Simulation summary

V_Ga near the interface of SiO2 on polar GaN surfaces (6.0 Å into GaN from interface 1, Ga-face GaN (0001) / SiO2, 4-fold N coordination) was studied in DFT-r2SCAN (remark: one site in one model; shallow levels aren't counted; the defect moves or rebonds away from this site), where its stable charge with the Fermi level at the VBM of GaN equals 3 e and its stable charge with the Fermi level at the CBM of GaN equals -3 e. Within TASK, an O vacancy near the interface of Al2SiO5 on GaN(0001) (3.7 Å into the amorphous Al2SiO5 from interface 2, the N face, (000-1), of GaN against Al2SiO5, at a site bonded to 1 Al + 1 Si) (remark: one site in one model; shallow levels aren't counted; includes a wider rearrangement of the stack; a lower structure may be missing) is found to have a stable charge with the Fermi level at the VBM of GaN of 2 e and a stable charge with the Fermi level at the CBM of GaN of 0.00 e. a near-interface O_i at the GaN(0001)/Al2O3 interface (5.1 Å into amorphous Al2O3 from interface 2 (N face, (000-1), of GaN against Al2O3), bonded to 2 Al + 1 O at charge 0 and to 3 Al at charge -2) was studied in DFT-r2SCAN (remark: one site in one model; shallow levels aren't counted), where its stable charge with the Fermi level at the VBM of GaN equals 0.00 e and its stable charge with the Fermi level at the CBM of GaN equals -2 e. Within DFT-HSE06, V_N near the interfaces of Si3N4 on polar-terminated GaN (1.4 Å from the Si3N4/Ga-face GaN(0001) interface (interface 1), on the GaN side) (remark: one site in one model; shallow levels aren't counted; a lower state of another sort isn't counted) is found to have a stable charge with the Fermi level at the VBM of GaN of 3 e and a stable charge with the Fermi level at the CBM of GaN of -1 e.